Calculated properties

* LiAg (R-3m): PBEsol enthalpy of formation -0.15 eV/atom
* MgSiF6 (Fm-3m): SevenNet-0 (machine-learned potential) enthalpy of formation -3.29 eV/atom
* Ta2CO (P4/mmm, No. 123): RPA@PBEsol (remark: doubtful: it includes the strain energy of another functional's geometry) enthalpy of formation -0.90 eV/atom
* Li4CdN2 (R-3m, No. 166): PBEsol enthalpy of formation -0.33 eV/atom
* In2Al2N3P (Pmm2): TM enthalpy of formation -0.44 eV/atom
* Ta2NbMoP4 (Pmm2): PBEsol enthalpy of formation -0.98 eV/atom
* CuPS4 (P-1, No. 2): r²SCAN+D4 enthalpy of formation -0.28 eV/atom
* ScHfZnIn (P4mm, No. 99): r²SCAN+rVV10 enthalpy of formation -0.35 eV/atom